Calculated properties

Cu2FeI4 in I-42m was studied in the RPA on the spins' coupling (on r²SCAN+U's orbitals) (remark: too small to rank the orders), where its lead of parallel spins by the RPA equals 0.0 meV per magnetic atom. Mn3Ga4 in C2/m was studied in DFT-r2SCAN, where its formation energy equals -0.15 eV per atom. Ti2VO6 in P42/mnm was studied in r²SCAN+U, where its ideal shear strength of the (001) planes along a equals 19.53 GPa and its shear strain at the peak stress equals 25 %. Within the RPA on the bulk modulus (on r²SCAN's orbitals), Ti3GeO8 in C222 is found to have a bulk modulus by the RPA of 193 GPa.